Calculated properties

| Crystal | Case | Method | Result |
|---|---|---|---|
| adsorbed SiH3 on the (111) surface of copper | lateral cell area: 0.9 nm² | rev-vdW-DF2 | φ (coverage 4.4 nm⁻²) 4.91 eV; average Bader charge per adsorbate at a coverage of 4.4 nm⁻² -0.01 e; φ (coverage 5.5 nm⁻²) 4.90 eV; average Bader charge per adsorbate at a coverage of 5.5 nm⁻² 0.01 e; φ (coverage 6.7 nm⁻²) 4.82 eV; average Bader charge per adsorbate at a coverage of 6.7 nm⁻² 0.01 e |
| adsorbed layer of N(CH3)2 on Al-terminated RuAl(100) | lateral cell area: 1.07 nm² | rev-vdW-DF2 | φ (coverage 6.5 nm⁻²) 3.84 eV; average Bader charge per adsorbate at a coverage of 6.5 nm⁻² -0.81 e |